Simulation summary

## Ta dopant on the Hf site at the 180° (010) domain wall in orthorhombic Pca2_1 HfO2, with the tetragonal pattern reversed and the polar layers in register, which is locally Pbca, charge +1, defect at (0, 0, 0) of the non-polar parent's cell, one defect per 53 Å² of wall
LDA on r2SCAN+rVV10 geometries results
remark: not checked against measurements; uncorrected for its images' field, which can attract the wall
E_b to the domain wall (positive if attractive): -0.003 eV
abs(ΔE) between the two domains: 0.000 eV

## oxygen substituting for nitrogen at the 180-degree domain wall on (10-10) in wurtzite AlN, the zigzag inversion boundary IDB*, at +2% biaxial strain across the polar axis, charge +1, one defect per 93 Å² of wall
HSE06 on r2SCAN+rVV10 geometries results
remark: not checked against measurements; uncorrected for its images' field, which can attract the wall
E_b to the domain wall (positive if attractive): 0.120 eV
abs(ΔE) between the two domains: 0.000 eV